Task: estimate the RPBE result for rhenium at the Σ7 (21-30)[0001] symmetric tilt grain boundary in hcp ruthenium (Γ = 1/0.61 atoms/nm²) (remark: the same calculation in r2SCAN missed its lab check).
Answer: minimum segregation energy over all sites, relative to a substitutional site in bulk Ru (negative if bound) -0.13 eV